NbC (niobium carbide) (space group Fm-3m, cubic), [111] tensile deformation with full transverse and shear relaxation / r²SCAN / lateral strain ε_lat normal to the plane containing the load axis and [1-10] at 1% longitudinal tensile strain: -0.3 % / lateral strain ε_lat normal to the plane containing the load axis and [1-10] at 2.5% longitudinal tensile strain: -0.6 % / lateral strain ε_lat normal to the plane containing the load axis and [1-10] at 5% longitudinal tensile strain: -1.1 % / lateral strain ε_lat normal to the plane containing the load axis and [1-10] at 7.5% longitudinal tensile strain: -1.7 % / lateral strain ε_lat normal to the plane containing the load axis and [1-10] at 10% longitudinal tensile strain: -2.1 %
ordered Hf₀.₅Zr₀.₅O₂ (space group Pc, monoclinic), defect pair of C replacing O and Mg replacing Hf, polar orthorhombic phase, Hf and Zr in alternate (001) planes, charge -1, spin 1/2, on the O site with 2 Hf and 1 Zr at a mean 2.11 Å, about C1 symmetry, nucleus: Hf with 6 O at 2.10 to 2.38 Å and 1 C at 2.21 Å, 2.21 Å from the atom with the most spin / r2SCAN on HSE06 geometries / Voronoi spin population of the atom: 0.051 electrons
clean Ru(0001) single-crystal surface, ordered monolayer of the phosphonic acid C18H39O3P (R-PO(OH)2 → RPO3H* + ½ H2, R = octadecyl), coverage 4.54 molecules nm⁻², 2 per surface cell / rev-vdW-DF2 (remark: not checked against measurements) / average reaction energy per adsorbate (uncoated surface and gas as reference, negative = favourable): -3.56 eV / grafting energy per unit area from the vapour onto the ungrafted surface (negative = favourable): -16.1 eV/nm² / WF of the uncoated surface: 5.34 eV
initially clean Si(111)-(2×2) adatom–rest-atom surface after adsorption of 10.4 Br atoms per nm², reaction Br(g) → Br(surface), 1.53 nm² supercell / r2SCAN+rVV10 (remark: this method missed its lab check on metals; a rebuilt layer, which a real surface needn't reach) / avg. reaction energy, zero to current coverage: -3.22 eV
cubic yttrium oxide (space group Ia-3, cubic), defect pair of Si replacing Y and the O vacancy, charge +2, spin 1/2, on the Y site with 6 O at a mean 2.28 Å, about C1 symmetry, nucleus: Y with 5 O at 2.19 to 2.46 Å, with the most spin / HSE06 (remark: hardly checked against measurements for such a metal; the orbital term is left out, and may be large; the isotropic part lacks core polarization) / yttrium-89 principal hyperfine coupling closest to zero: -77.1 MHz / yttrium-89 principal hyperfine coupling of intermediate magnitude: -78.9 MHz / largest-magnitude principal value of the ⁸⁹Y hyperfine tensor: -96.1 MHz
LuSi (space group Cmcm), interstitial Lu, in an open site, not as a dumbbell, lowest such form found / RPBE + dilute-defect thermodynamics with r2SCAN vibrations (remark: not checked against measurements) / log10 c_eq (per lattice site) at 400 °C, stoichiometric composition: -47.1 / lg c_d at thermal equilibrium, 400 °C, +0.2 at.% Lu off stoichiometry, c_d per lattice site: -36.2 / lg c_d at thermal equilibrium, 400 °C, +0.2 at.% Si off stoichiometry, c_d per lattice site: -53.9
O_i point defect near the interface of a-Al₂O₃ on a-SiO₂, 0.1 Å deep in the a-SiO₂ layer measured from interface 2, with bonds to 1 Al and 1 O when charged +1, and to 3 Al when charged -2 / HSE06 (remark: one site in one model) / integrated spin density in charge state -1: 1 μB / closest-neighbor bond length of the O atom, to Al, charge state -1: 1.758 Å / partial charge of the oxygen atom from intrinsic atomic orbitals, charge state -1: -0.92 e / Hirshfeld spin moment of the O atom carrying the most spin, charge state -1: 0.51 μB
Pca2₁ HfO₂ with Si on 3.12% and Ce on 3.12% of the cation sites, at zero stress, single quasirandom Hf₃₀SiCeO₆₄ supercell without domain walls, tensor axes: 1 long axis, 3 along P (P = 0 in fluorite) / LDA (remark: not checked against measurements) / piezoelectric coefficient e33: -1.60 C/m² / piezoelectric coefficient e31: -1.52 C/m² / piezoelectric coefficient e32: -1.44 C/m² / piezoelectric coefficient e15: -0.22 C/m² / piezoelectric coefficient e24: 0.76 C/m²
In-Ga-Zn oxide (amorphous, 4:1:1 metal atomic ratio), Ga atom (bonded to 4 O at 1.79 to 1.96 Å), quenched structure 7, no defects / HSE06 on r2SCAN geometries (remark: such values missed their lab check; a learned potential made the glass) / C_Q(⁷¹Ga): -34.6 MHz
NiSi (nickel monosilicide) (space group Pnma, orthorhombic), Al-Al pair (Al on Si's site), MnP-type structure, 96-site supercell, pair separation 3.85 Å, lattice-site separation 3.80 Å, 2 shared host neighbors / r²SCAN / change in total relaxation volume on association of the two defects: 0.1 Å³ / largest displacement among the host lattice atoms: 0.12 Å / Bader charge on Al: 1.92 e / nearest Al–Ni separation: 2.35 Å / off-centre shift of aluminum relative to its lattice site: 0.10 Å
amorphous HfO2 on monolayer MoS2, O atom (bonded to 1 H at 0.97 Å and 2 Hf at 2.10 to 2.17 Å; bonded to the added H; 1.1 Å into the amorphous HfO2 from the interface) at Cl on S's site with added H (charge +1; spin moment 1 μB; 0.6 Å into the monolayer MoS2 from the interface) in a stack / HSE06 ΔSCF on HSE06+D3(BJ) geometries (remark: atoms' shifts narrowly missed their lab check; one small model of the interface; the mean of any spin-split line) / O 1s core-level shift with respect to the mean binding energy in the interior of a-HfO₂ without the defect: 1.64 eV
HfSiO₄ (hafnium silicate) (space group I4₁/amd, tetragonal), Sc replacing Hf, N↑ − N↓ equivalent to 2 μB at q = +1 and 1 μB at q = 0 / HISS (remark: the same atoms are lower as another defect; such values missed their lab check) / effective phonon energy at charge +1, +1/0 configuration coordinate: 35 meV / Franck–Condon relaxation energy in charge state 0 after a vertical transition from charge state +1: 1.55 eV / S_HR in charge state 0, from the geometry of charge state +1: 34 / effective phonon energy at charge 0, +1/0 configuration coordinate: 40 meV / photoluminescence linewidth at 0 K for recombination of a conduction-band electron with the defect in charge state +1: 0.60 eV
gas-phase oxidative addition Ru(PhEt) + H2S → RuH(PhEt)(SH), PhEt: ethylbenzene / transition-state theory with Eckart tunneling on ωB97M-V//ωB97X-D3(BJ) (ωB97X-V for some structures) (remark: this method missed its lab check on rates; in ωB97M-V at 300 °C it's limited by collisions, so only an upper bound; needs a change of spin, so may be far slower; overstated, as the saddle lies below the reactants; may be far slower at low pressure) / log₁₀ k_∞ at 100 °C (triplet PES, k_∞ in cm³ molec⁻¹ s⁻¹): -9.4 / log₁₀ k_∞ at 200 °C (triplet PES, k_∞ in cm³ molec⁻¹ s⁻¹): -9.3 / log₁₀ k_∞ at 300 °C (triplet PES, k_∞ in cm³ molec⁻¹ s⁻¹): -9.3 / log₁₀ k_∞ at 400 °C (triplet PES, k_∞ in cm³ molec⁻¹ s⁻¹): -9.3
amorphous In-Zn oxide (In:Zn = 5:1), In atom (with a share of the trapped electrons; neighbours O at 2.13, 2.25, 2.26 and 2.40 Å; nearest metal In at 2.89 Å; 1.94 Å from the defect) at an O vacancy with one H 3.7 Å away (charge -1; as H on metal; the missing O was bonded to 3 In; the metals nearest to the vacant site are In at 1.9 Å, In at 2.0 Å, In at 2.4 Å, In at 2.7 Å and Zn at 4.0 Å) / r2SCAN ΔSCF (remark: not checked against measurements; a learned potential made the glass; the structure isn't a minimum in HSE06; it may ionize in a larger cell; metals trap two of the electrons, and in HSE06 such forms are almost never as stable as charge +1; without the cell's charged background, about 0.2 eV higher per unit of positive charge) / In 3d chemical shift in binding energy, referenced to the average of all In sites in the defect-free film: -0.38 eV
β-gallium oxide (space group C2/m, monoclinic), defect pair of Zn replacing Ga and Zn replacing Ga, charge -1, spin 1/2, on the Ga site with 4 O at a mean 1.84 Å and the Ga site with 4 O at a mean 1.84 Å, about Cs symmetry, nucleus: Ga with 4 O at 1.83 to 1.86 Å, 3.28 Å from the atom with the most spin, mean of 2 alike / HSE06 (remark: the isotropic part lacks core polarization) / isotropic hf interaction constant a of ⁶⁹Ga: -11.8 MHz / b(⁶⁹Ga) (axial hf term, A∥ = a + 2b): 0.49 MHz
perovskite-type SrZrO₃ in which aluminum replaces 1 of the zirconium atoms and fluorine replaces 1 of the oxygen atoms in 8 formula units, lowest-energy configuration found, zero stress, space group P1, pseudocubic axes with a ≤ b ≤ c / PBEsol on r2SCAN+rVV10 geometries (remark: not checked against measurements) / ⟨Z*_aa⟩ of Al: 3.76 e / mean aluminum dynamical effective charge along the b axis: 3.80 e / average c-axis Born charge of aluminum: 3.24 e / ⟨Z*_aa⟩ of O: -2.74 e / mean oxygen dynamical effective charge along the b axis: -2.74 e / average c-axis Born charge of oxygen: -2.65 e
Si2N2O (space group Cmc21), F on O's site next to O on N's site, charge +1, spin 1/2, about C1 symmetry, nucleus: N with 3 Si at 1.71 to 1.74 Å, 1.71 Å from the atom with the most spin / r2SCAN on HSE06 geometries (remark: this charge is never the stable one; in a test radical the isotropic part was over 25% off the all-electron value) / isotropic hyperfine parameter A_iso of ¹⁴N: 23.1 MHz / ¹⁴N dipolar HFCC A_dip (A∥ = A_iso + 2A_dip): 2.30 MHz
substitutional Co on the Al site at the coincidence-site interface of Al-terminated θ-CuAl₂(001) and TiN(001), 1 solute per 0.72 nm², 1:4 surface unit cell match, twist angle 0°, TiN strain 0.3% and 0.3% / RPBE (remark: not checked against measurements; an idealized interface, with no sites tried inside the TiN) / solute binding energy at the most stable site relative to a substitutional site in bulk CuAl₂, negative if bound: -0.91 eV
non-crystalline In-Zn oxide of metal composition In:Zn = 1:1, O atom (bonded to 2 In and 1 Zn; to 3 In and 1 Zn without the defect; 3.04 Å from the defect) at an O vacancy holding one H (charge -1; as H on metal; the missing O was bonded to 3 In; nearest metals In at 2.1 Å, In at 2.2 Å, In at 2.3 Å, Zn at 3.1 Å and Zn at 3.2 Å) / HSE06 on r2SCAN geometries (remark: such values missed their lab check; a learned potential made the glass; it may ionize in a larger cell; metals trap two of the electrons, and in HSE06 such forms are almost never as stable as charge +1) / electric quadrupole coupling constant C_Q of the O-17 nucleus: 1.70 MHz
Ni₃Si (trinickel silicide) (space group Pm-3m, cubic), dissolved Sn, element-rich limits at μ_i = μ_i(pure element) or where a vacancy formation energy reaches zero, other compounds neglected / PBEsol on r2SCAN geometries (remark: the same calculation in r2SCAN missed its lab check; this route is in doubt) / equilibrium activation energy for diffusion by the Ni vacancy mechanism, relative to its most stable site (Ni-rich limit): 4.72 eV / equilibrium E_a for Ni-vacancy-assisted diffusion from the ground-state site, Si-rich: 1.72 eV
rutile germanium dioxide (space group P4₂/mnm, tetragonal), Hg replacing Ge, charge +1, spin 1/2, about D2h symmetry, nucleus: Ge with 6 O at 1.84 to 1.92 Å, 2.96 Å from the atom with the most spin, mean of 2 alike / PBEsol on HSE06 geometries (remark: the isotropic part lacks core polarization) / ⁷³Ge isotropic HF parameter a: 1.86 MHz / ⁷³Ge dipolar hyperfine constant T (A∥ = a_iso + 2T): -0.04 MHz
gaseous Pt(CO)3(py)⁺, doublet, cation of: tricarbonyl(pyridine)platinum / ωB97X-D3(BJ) / q_Hirshfeld(Pt): 0.30 e / Hirshfeld charge on each CO ligand: 0.11 e / net Hirshfeld charge of the pyridine ligand: 0.36 e / Hirshfeld spin population on the Pt atom: 0.45 / Hirshfeld spin population on each CO ligand: 0.15 / Hirshfeld N_α − N_β on the pyridine ligand: 0.10
zircon-type ZrSiO₄, defect pair of La replacing Zr and La replacing Zr, charge +2, spin 2, about C2 symmetry, nucleus: O with 1 Si at 1.67 Å and 2 Zr at 2.24 to 2.32 Å, 5.67 Å from the atom with the most spin, mean of 2 alike / HSE06 (remark: the defect's images may have set the spin's place) / smallest-magnitude principal value of the ¹⁷O hyperfine tensor: 1.85 MHz / ¹⁷O principal hyperfine coupling constant (middle by magnitude): 2.29 MHz / ¹⁷O A-tensor eigenvalue of largest magnitude: -48.1 MHz / core-polarisation term of the isotropic ¹⁷O HFCC: 14.2 MHz
amorphous In-Ga-Zn oxide (In:Ga:Zn = 2:3:1), Zn atom (bonded to 4 O at 1.93 to 2.08 Å), defect-free, quenched sample 5 / r²SCAN (remark: such values missed their lab check; a learned potential made the glass; the sign means little, as η is near 1) / zinc-67 quadrupolar coupling C_Q: 17.0 MHz / electric-field-gradient (EFG) asymmetry η: 0.94